DFT results

rVV10 predicts that the (001) surface of BaTeSe<sub>2</sub> (C2/c, no. 15) (14.4 Å film) has an ionization potential of 4.90 eV. LDA predicts that Ti<sub>3</sub>Pt<sub>2</sub>NiGe<sub>3</sub> (Imm2, no. 44) (remark: doubtful: it includes the strain energy of another functional's geometry) has a formation energy of -0.84 eV/atom. GGA-PBEsol predicts that the (100) surface of YNbSn (P4/nmm, no. 129) (6.2 Å film) (remark: doubtful) has a density of states within about 0.2 eV of the Fermi level of 1.196 states/eV per atom. r²SCAN predicts that the (11-20) surface of ordered NaNbSe<sub>1.5</sub>S<sub>0.5</sub> (P3m1, no. 156) (7.0 Å film) has a mean distance to the nearest neighbour of 2.582 Å, a distance between the film's outermost nuclei of 5.975 Å and a shortest distance between two atoms of 2.359 Å. HSE predicts that the (100) surface of PdTl<sub>2</sub>Br<sub>2</sub>Cl<sub>4</sub> (I4/mmm, no. 139) (13.9 Å film) has an electron affinity of 6.01 eV. HISS gives the (110) surface of LaPt<sub>2</sub>SnP (P4/nmm, no. 129) (8.9 Å film) a calculated band gap of 0.00 eV. GGA-PBEsol gives the (100) surface of SrAu2ZnSn (I-4m2) (6.6 Å film) a surface energy of 0.85 J/m2. LDA predicts that the (001) surface of CaMgGe (Pnma, no. 62) (8.3 Å film) (remark: doubtful: it includes the strain energy of another functional's geometry) has a surface energy of 0.93 J/m2.